First-principles data

rhombohedral Ge$_{2}$S$_{3}$H$_{2}$ (space group R$\bar{3}$) was studied in HSE06+D3, where its calculated band gap equals 3.69 eV.

Within HSE03, RbCaH3 (space group Pm-3m) (+0.8% biaxial strain in the (001) plane) is found to have a calculated band gap of 4.21 eV.

Within HSE03, TiCu2Al (space group P63/mmc) is found to have a calculated band gap of 0.00 eV.

Sn2MgO3 (space group Pmn21) (+2% biaxial strain in the (001) plane) was studied in hybrid DFT (HSE06), where its calculated band gap equals 2.11 eV.

Within OFR2, Zr2Pt2Se5Te3 (space group Pm) (+0.8% uniaxial strain along [100]) is found to have a calculated band gap of 0.00 eV.

rhombohedral COSe (space group R3m) was studied in HISS, where its calculated band gap equals 5.73 eV.

cubic platinum nitride (PtN$_{2}$) (space group Pa$\bar{3}$) (-1% biaxial strain in the (111) plane) was studied in hybrid DFT (HSE06), where its calculated band gap equals 2.70 eV.

In6N5As (space group P31m) was studied in HSE03, where its calculated band gap equals 0.19 eV.

orthorhombic La-Ga compound La$_{3}$Ga$_{4}$ (space group Immm) was studied in hybrid DFT (HSE06), where its calculated band gap equals 0.00 eV.

Within hybrid DFT (HSE06), tetragonal Ti-Zr-Co compound Ti$_{2}$ZrCo$_{3}$ (space group P4/mmm) is found to have a calculated band gap of 0.00 eV.

C7H8N4Te (space group P21) (-2% biaxial strain in the (010) plane) was studied in HSE06+D3, where its calculated band gap equals 2.40 eV.

tetragonal cesium scandium bismuth sulfide (Cs$_{2}$Sc$_{2}$Bi$_{2}$S) (space group I4/mmm) was studied in r2SCAN+rVV10, where its calculated band gap equals 0.00 eV.